DFT results

According to DFT-r2SCAN, the (001) surface of TaNbC2 [P4/nmm] has an adsorption energy of whole H2O in r2SCAN of -0.61 eV. According to DFT-r2SCAN, the (10-10) hexagonal GaHf3N2 surface [#194] has an adsorption energy of whole H2O in r2SCAN of -0.89 eV. According to DFT-r2SCAN, the (110) surface of Ru2ZnSn [Fm-3m] has an adsorption energy of whole H2O in r2SCAN of -0.46 eV. According to DFT-r2SCAN, the (001) layered perovskite Sr2VO4 surface has an adsorption energy of whole H2O in r2SCAN of -0.82 eV. At the DFT-r2SCAN level, the (0001) trigonal TiTaAuN surface [#164] shows an adsorption energy of whole H2O in r2SCAN of -0.29 eV. According to DFT-r2SCAN, the (110) cubic MnGa4 surface [#229] has an adsorption energy of whole H2O in r2SCAN of -0.35 eV. According to DFT-r2SCAN, the (001) orthorhombic CrPt4Ga2 surface [#62] has an adsorption energy of whole H2O in r2SCAN of -0.43 eV. According to DFT-r2SCAN, the (10-10) surface plane of hexagonal MnN (manganese mononitride) [#194] has an adsorption energy of whole H2O in r2SCAN of -0.64 eV. At the DFT-r2SCAN level, the (010) orthorhombic Cu2GaS3 surface [#43] shows an adsorption energy of whole H2O in r2SCAN of -0.96 eV. According to DFT-r2SCAN, the (100) monoclinic RuIrSiP surface [#14] has an adsorption energy of whole H2O in r2SCAN of -0.27 eV. According to DFT-r2SCAN, the (0001) trigonal Ta5Au4C3 surface [#164] has an adsorption energy of whole H2O in r2SCAN of -0.29 eV. According to DFT-r2SCAN, the (001) tetragonal Nb3Bi surface [#129] has an adsorption energy of whole H2O in r2SCAN of -0.11 eV. At the DFT-r2SCAN level, the (0001) rhombohedral Ta3Al2C2 surface [#166] shows an adsorption energy of whole H2O in r2SCAN of -0.88 eV. According to DFT-r2SCAN, the (001) surface of Y8As9S7 [Pm] has an adsorption energy of whole H2O in r2SCAN of -0.77 eV. At the DFT-r2SCAN level, the (100) monoclinic Ga9Ge2SiBiAs5 surface [#5] shows an adsorption energy of whole H2O in r2SCAN of -0.79 eV. At the DFT-r2SCAN level, the (001) monoclinic WMo7Re surface [#12] shows an adsorption energy of whole H2O in r2SCAN of -0.57 eV. At the DFT-r2SCAN level, the (001) tetragonal Sr6Ge2V3O16 surface [#139] shows an adsorption energy of whole H2O in r2SCAN of -0.82 eV. At the DFT-r2SCAN level, the (100) monoclinic TaNi4IrCuTe2 surface [#12] shows an adsorption energy of whole H2O in r2SCAN of -0.41 eV. At the DFT-r2SCAN level, the (001) tetragonal CsAlSi surface [#129] shows an adsorption energy of whole H2O in r2SCAN of -0.59 eV. At the DFT-r2SCAN level, the (0001) surface of Hf9Si8N16 [P63/mcm] shows an adsorption energy of whole H2O in r2SCAN of -0.15 eV. According to DFT-r2SCAN, the (001) orthorhombic Ta3Nb4B4C4 surface [#71] has an adsorption energy of whole H2O in r2SCAN of -0.58 eV. According to DFT-r2SCAN, the (100) surface of PbLa3Sb4S12 [P1] has an adsorption energy of whole H2O in r2SCAN of -0.87 eV. According to DFT-r2SCAN, the (0001) surface of Hf2TiAu2C2 [R-3m] has an adsorption energy of whole H2O in r2SCAN of -0.28 eV. At the DFT-r2SCAN level, the (001) triclinic Pb2MgZn7Sn2O8 surface [#1] shows an adsorption energy of whole H2O in r2SCAN of -1.51 eV. According to DFT-r2SCAN, the (010) surface of Nb2AuC [Cmcm] has an adsorption energy of whole H2O in r2SCAN of -0.46 eV. At the DFT-r2SCAN level, the (0001) trigonal Ta4Ag3Al4C2 surface [#164] shows an adsorption energy of whole H2O in r2SCAN of -0.29 eV. According to DFT-r2SCAN, the (0001) surface of Ga4Ti7O16 [R-3m] has an adsorption energy of whole H2O in r2SCAN of -0.24 eV. According to DFT-r2SCAN, the (001) tetragonal TaNbAu surface [#129] has an adsorption energy of whole H2O in r2SCAN of -0.28 eV. According to DFT-r2SCAN, the (0001) rhombohedral Ti5Ge4N3 surface [#166] has an adsorption energy of whole H2O in r2SCAN of -0.12 eV. According to DFT-r2SCAN, the (100) surface of La3Ir2Zn [Pnma] has an adsorption energy of whole H2O in r2SCAN of -0.65 eV. At the DFT-r2SCAN level, the (001) tetragonal Ti3Ir2Au2 surface [#139] shows an adsorption energy of whole H2O in r2SCAN of -0.23 eV. According to DFT-r2SCAN, the (0001) surface of GaVO2 [R-3m] has an adsorption energy of whole H2O in r2SCAN of -0.43 eV.